Calculated properties

Calculations on intermetallic Al<sub>3</sub>Sc (Pm-3m) (L12 phase, under P = −2 GPa, tensile loading along [100], remaining stress components relaxed, stress and strain referred to the hydrostatic state) with r²SCAN (remark: not checked against measurements; in r2SCAN an instability sets in before the peak) yield an ideal tensile strength (first peak of the true stress) of 17.4 GPa and an engineering tensile strain at the peak stress of 27.5 %. Calculations on an ordered substitutional alloy with Y occupying 1/16 of the W sites in W (Im-3m) (W<sub>15</sub>Y (Pm-3m), neutral cell, [100] uniaxial tension with lateral and shear stresses relaxed) with RPBE (remark: not checked against measurements; earlier instabilities weren't tested) yield an ideal tensile strength (first peak of the true stress) of 23.9 GPa, an engineering tensile strain at the peak stress of 15 % and a change in the ideal tensile strength from the pure host's of -12.8 %.